Au on Cd's site in wurtzite CdSe (P63mc) was studied in HSE06, where its Au–Se nearest-neighbour bond length for charge -1 equals 2.60 angstrom and its off-centre displacement of the Au atom at charge -1 equals 0.06 angstrom.